Simulation summary

At the GGA-PBEsol level, B3 zinc(II) oxide (-2% biaxial strain in the (001) plane) shows an incompressibility of 153 GPa. Experimentally, unstrained ZnO (zincite, P63mc) has a bulk modulus of 142.6 GPa (single crystal, 298 K, adiabatic, constant electric field).
According to GGA-PBEsol, orthorhombic MoPt2 (Immm) has an incompressibility of 308 GPa.